Calculated properties

r²SCAN+rVV10//rev-vdW-DF2 predicts that SiH2F2 adsorbed on CoSi(100) exposing both Co and Si atoms (remark: the same calculation in rev-vdW-DF2 missed its lab check; some starts fell apart, so it may be short-lived; the slab's lower magnetic state isn't used) has an E_ads (negative if bound) of -1.45 eV and a formation energy relative to HF(g), SiH4(g) and H2(g) of -4.05 eV.